| Compound | Case | Functional | Remark | Ionisation energy from the bulk band edge (polarisation's positive face) [eV] | Ionization energy from the bulk VBM at the negative polar surface [eV] |
|---|---|---|---|---|---|
| unsupported 8-cation-layer (001) slab cleaved from ferroelectric o-HfO2 (Pca21) | c-axis polarization, 1×2 surface periodicity, positive face gaining and negative face losing 1 O²⁻ per 52 Å² | one-shot HSE06 on r2SCAN+rVV10 orbitals and geometries | this method missed its lab check; the k-mesh can miss a band edge | 8.43 | 8.43 |